Computed values

Crystal	Symmetry	Case	Theory	Bulk modulus K [GPa]
OsScO4	#14	-	DFT-r2SCAN	195
IrFe3Ba2As4	#129	-	DFT-r2SCAN	69
SrTa2H6	Cc	-	DFT-r2SCAN	103
TaNb2C3	P63/mmc	no spin	DFT-r2SCAN	320
Mn6TeO12	#148	-	DFT-r2SCAN	181
MnLaAsTe	#119	-	r²SCAN+rVV10	59
Tc3HfCu3CaO12	#1	-	r²SCAN+U	137
Sn4FeMn	#125	-	DFT-r2SCAN	65